Simulation summary

We ran DFT (PBEsol) on AuBa₄Pd in No. 15 and found that its K0 is 14 GPa. When indium substituting for silicon (site 3 of 3) in Ir₃Si₅Y₂ in No. 15 (1-in-20 replacement) is calculated with SevenNet-0 (machine-learned potential), the substitutional energy is 1.64 eV. We ran DFT (r2SCAN) on a neutral zirconium vacancy defect (11-fold site) in Bi₂SnZr₆ in No. 157 (27 atoms per supercell) and found that its density of electronic states g(E) within roughly 0.4 eV on either side of the Fermi level is 0.510 states/eV per atom. When the (100) surface of TiTa2W8 in C2/m (15.6 Å film) is calculated with DFT (PBEsol), the surface energy per unit area is 3.70 J m-2.